Calculated properties

DFT (r2SCAN) gives Fe2Rh3Pt2 (C2/m, monoclinic) (remark: not the ground state) a cell volume per atom of 14.0 Å3/atom.
HISS gives Ga4Al4Se7S (P3m1, trigonal) a calculated energy gap of 2.16 eV.